Computed values

compound & functional & result \\
\hline
a Σ11(113) grain boundary in Cu with C in hole 1, in a 3-fold cell & r²SCAN & segregation energy per defect -0.74 eV; grain-boundary energy γ_GB -0.0200 J m-2; GB excess volume 0.234 Å; area-specific resistance 0.445 fΩ m² \\
substitutional B on Si site 8 (7 Ti and 1 Si neighbors) in the film of the amorphous Ti₀.₅₀Si₀.₅₀/Si contact (sample 1) & HSE06 (our DFT code, unrelaxed, k points: 2) & dopant segregation energy referenced to the bulk -1.45 eV; shift in the Schottky barrier for electrons 0.027 eV \\
Ga for Si in plane 2 (site 2, with 2 Ge and 2 Si as neighbours) at a contact of amorphous Ti0.50(Si,Ge)0.50 on Si0.5Ge0.5, sample 3 & r2SCAN (our DFT code, on VASP's structure) & dopant segregation energy referenced to the bulk -0.4 eV; shift in the Schottky barrier for electrons 0.180 eV \\
O/Pt(111) (ε = +3%) & BEEF-vdW (Quantum ESPRESSO, free layers: 2, k points: 12, layers: 4) & O adsorption energy (θ = 1/2 → 1 ML) 0.12 eV \\
O/Pd(111) system after a total O₂ exposure of 3 L at T = 350 K & the mean of r2SCAN and BEEF-vdW & E_ad of the most recently adsorbed O atoms -1.41 eV; E_ads,avg(O) -1.42 eV \\
selenium impurity occupying germanium site 3 in plane 3, surrounded by 3 Ge and 1 Si, at an amorphous Ti₀.₆₂(Si,Ge)0.38 contact on Si₀.₅Ge₀.₅ (sample 4) & r2SCAN (our DFT code, on VASP's structure, k points: 4) & dopant segregation energy referenced to the bulk -1.17 eV; shift in the Schottky barrier for electrons -0.333 eV \\
O/Re(1 ML)/Os(0001) (ε = +3%) & r2SCAN (VASP, free layers: 2, layers: 4) & adsorption energy E_ads of O at 1/4 monolayer -3.84 eV; work function change at 1/4 ML -0.08 eV \\
Si₀.₅Ge₀.₅/amorphous Ti₀.₅₀(Si,Ge)0.50 interface (sample 15) with P in place of Si at site 1 of layer 1 (neighboring atoms: 3 Ge and 1 Si) & a tunnelling model on r2SCAN (our DFT code, unrelaxed) & log10 of the specific contact resistance in Ω cm² -9.25 \\
a Σ3(112) grain boundary in Mo with O in hole 1 and C in hole 3 & r²SCAN & GB excess volume 0.929 Å; area-specific resistance 2.642 fΩ m² \\
amorphous Ti₀.₅₀Si₀.₅₀ contact on Si (sample 1) with C at void site 3 of the film, next to 1 Ti and 3 Si atoms & r2SCAN (our DFT code, unrelaxed, k points: 2) & dopant segregation energy referenced to the bulk -0.23 eV; shift in the Schottky barrier for electrons 0.057 eV \\
Ir Σ19(331) GB with interstitial O at site 1 & PET-MAD (a learned potential) & segregation energy per defect -1.56 eV; grain-boundary energy γ_GB -0.24 J m-2; GB excess volume 0.696 Å \\
Σ13(134) GB in Ir with N_i (site 3) + F_Ir (roomy site) + N_Ir (tight site) & r2SCAN (our DFT code, on a learned potential's structure, mesh ang: 24) & segregation energy per defect -0.8 eV; grain-boundary energy γ_GB 0.86 J m-2 \\
O on Os/Ir/Os(0001) (ε = +4%) & the mean of r2SCAN and BEEF-vdW & adsorption energy E_ads of O at 1/4 monolayer -2.98 eV; adsorption energy of oxygen on increasing the coverage from 1/4 to 1/2 ML -2.39 eV; O adsorption energy (θ = 1/2 → 1 ML) -1.80 eV; work function change at 1/4 ML -0.01 eV; ω_⊥ of adsorbed O at θ = 1/4 ML 459 cm-1; energy change on swapping the surface and subsurface layers under oxygen 0.026 eV atom⁻¹ \\
silicon moving by the Si(0)-Si(3+)-O route at the boundary of SiO₂ with (001)-oriented silicon (entry 1 of model A, Si-Si length 2.39 Å, Si-O-Si angle 118 deg) & HSE06 (VASP, on relaxed structures, arrangements: 3) & formation energy E_f relative to the atom in bulk crystalline Si 3.58 eV \\
Si₀.₅Ge₀.₅/amorphous Ti₀.₃₃(Si,Ge)0.67 interface (sample 4) with S in place of Si at site 1 of layer 4 (neighboring atoms: 1 Ge and 3 Si) & r2SCAN (VASP, relaxed) & dopant segregation energy referenced to the bulk -0.34 eV; shift in the Schottky barrier for electrons -0.462 eV; dopant-induced volume change 6.11 Å3 \\
a Σ11(113) grain boundary in Co with P for its roomy atom & r2SCAN (VASP, cutoff ev: 450, mesh ang: 32) & segregation energy per defect -0.21 eV \\
substitutional As on Si site 8 (7 Ti and 1 Si neighbors) in the film of the amorphous Ti₀.₅₀Si₀.₅₀/Si contact (sample 1) & r2SCAN (our DFT code, on VASP's structure) & dopant segregation energy referenced to the bulk -1.15 eV; shift in the Schottky barrier for electrons 0.006 eV \\
sample 9 of the junction between Si₀.₅Ge₀.₅ and amorphous Ti₀.₅₀(Si,Ge)0.50 with Al in place of Ge (atomic layer 1, site 4, first coordination shell: 3 Ti, 2 Ge, 1 Si) & HSE06 (VASP, unrelaxed, k points: 2) & dopant segregation energy referenced to the bulk -0.62 eV; shift in the Schottky barrier for electrons 0.263 eV \\
oxygen on Tc(0001) at -2% strain & RPA (VASP, free layers: 2, k points: 12, layers: 4) & adsorption energy E_ads of O at 1/4 monolayer -3.44 eV; adsorption energy of oxygen on increasing the coverage from 1/4 to 1/2 ML -3.19 eV \\
insertion reaction of P(NH₂) with the H₃Si–SiH₃ σ bond & CCSD(T) (PySCF, basis: cc-pV(T+d)Z) & singlet-triplet energy difference of the attacking reactant -5.49 kJ mol⁻¹ \\
Σ3 (111) twin boundary in copper & r²SCAN & grain-boundary energy γ_GB 0.0301 J m-2; GB excess volume 0.00918 Å; area-specific resistance 0.029 fΩ m² \\
O/Re(0001) (ε = -3%) & BEEF-vdW (VASP, free layers: 2, k points: 12, layers: 4) & adsorption energy E_ads of O at 1/4 monolayer -3.18 eV; adsorption energy of oxygen on increasing the coverage from 1/4 to 1/2 ML -3.06 eV; O adsorption energy (θ = 1/2 → 1 ML) -2.67 eV \\
O/Ru(0001) (ε = -2%) & the mean of r2SCAN and BEEF-vdW & adsorption energy E_ads of O at 1/4 monolayer -2.73 eV; adsorption energy of oxygen on increasing the coverage from 1/4 to 1/2 ML -2.18 eV; O adsorption energy (θ = 1/2 → 1 ML) -1.51 eV; work function change at 1/4 ML 0.25 eV; ω_⊥ of adsorbed O at θ = 1/4 ML 498 cm-1; energy change on swapping the surface and subsurface layers under oxygen 0.00 eV atom⁻¹ \\
Pt migration in amorphous SiO₂ (model F) along Si⁴⁺-O-Si⁴⁺ bridge 16 (Si-O-Si angle 126°) & HSE06 & formation energy E_f relative to the atom in bulk crystalline Si 3.95 eV; reaction energy of the hop -0.750 eV; migration barrier 0.24 eV \\
S-decorated Ru (112̄3) grain boundary (interstitial site 2 + tight substitutional site) & r2SCAN (CP2K, on a learned potential's structure, mesh ang: 40, transmission mesh ang: 200) & area-specific resistance 0.965 fΩ m² \\
O–Si(IV)–O migration pathway of sodium at the interface between Si(001) and SiO₂ for charge state +1 (structure B strained by -1.5%, around site 15, Si–O–Si bridges of 143° and 135°) & HSE06 (CP2K, on relaxed structures, auxiliary basis: admm-tz2p) & migration barrier 0.0300 eV \\
Sb for Si in plane 4 (site 1, with 4 Si as neighbours) at a contact of amorphous Ti0.50Si0.50 on Si, sample 14 & a tunnelling model on HSE06+SOC & log10 of the specific contact resistance in Ω cm² -9.45 \\
oxygen on Ni(111), after 50 L of O2 at 300 K & kinetic Monte Carlo on r2SCAN (VASP) & O* coverage 0.41 ML \\
substitutional In on Si site 1 (3 Ti, 2 Ge and 1 Si neighbors) in plane 1 of the amorphous Ti₀.₆₂(Si,Ge)0.38/Si₀.₅Ge₀.₅ interface (sample 3) & r2SCAN (VASP, unrelaxed, k points: 2) & dopant segregation energy referenced to the bulk -0.81 eV; shift in the Schottky barrier for electrons 0.029 eV \\
P for Si in plane 1 (site 5, with 1 Ti and 2 Si as neighbours) at a contact of amorphous Ti0.50Si0.50 on Si, wide sample 5 & HSE06+SOC & dopant segregation energy referenced to the bulk -1.15 eV; shift in the Schottky barrier for electrons 0.001 eV \\
As for Ge in the film (site 4, with 4 Ti, 1 Ge and 2 Si as neighbours) at a contact of amorphous Ti0.62(Si,Ge)0.38 on Si0.5Ge0.5, sample 1 & HSE06+SOC & dopant segregation energy referenced to the bulk -1.20 eV; shift in the Schottky barrier for electrons -0.006 eV \\
a Σ9(114) grain boundary in Mo with C in hole 1 and C in hole 3 and S for its tight atom & LDA (SIESTA, on a learned potential's structure, single-ζ) & area-specific resistance 1.336 fΩ m² \\